Simulation summary

When a boron atom occupying an indium lattice site in bixbyite indium oxide (space group Ia$\bar{3}$) (1×10²⁰ cm⁻³ of B_In defects with charge +2, C2 host site, relaxed off-site configuration, phonon scattering by free carriers ignored) is calculated with HSE06 (partly with r²SCAN force constants) + T-matrix and Boltzmann transport (remark: the same calculation in r2SCAN missed its lab check on dopants that give free carriers; the defect's scattering is probably a little low), the mode-averaged phonon-defect scattering rate at ν = 0.5 THz is 0.14 ns⁻¹, the mode-averaged phonon-defect scattering rate at ν = 1 THz is 2.4 ns⁻¹, the mode-averaged phonon-defect scattering rate at ν = 1.5 THz is 14 ns⁻¹, the mode-averaged phonon-defect scattering rate at ν = 2 THz is 51 ns⁻¹, the mode-averaged phonon-defect scattering rate at ν = 3 THz is 130 ns⁻¹ and the mode-averaged phonon-defect scattering rate at ν = 4 THz is 130 ns⁻¹. When an arsenic atom occupying an indium lattice site in indium gallium zinc oxide (space group R3m) (ordered model, q = +2, n$_{def}$ = 1×10²⁰ cm⁻³, without phonon-carrier scattering) is calculated with r²SCAN + T-matrix and Boltzmann transport (remark: this method missed its lab check on dopants that give free carriers; the defect's scattering is probably a little low; the real, disordered material conducts heat much less well), the mode-averaged phonon-defect scattering rate at ν = 0.5 THz is 0.024 ns⁻¹, the mode-averaged phonon-defect scattering rate at ν = 1 THz is 0.35 ns⁻¹, the mode-averaged phonon-defect scattering rate at ν = 1.5 THz is 1.7 ns⁻¹ and the mode-averaged phonon-defect scattering rate at ν = 2 THz is 5.0 ns⁻¹.